| formula | system | theory | remark | shortest adsorbate-to-substrate N–Mo bond distance [Å] | N–H bond length in the adsorbate [Å] |
|---|---|---|---|---|---|
| NH on NH-precovered Mo(110) (precoverage 12.5 nm⁻²) | slab cell with a surface area of 1.12 nm² | rev-vdW-DF2 | the layer rearranges into a higher form than its reference, and a lower one may exist | 2.12 | 1.03 |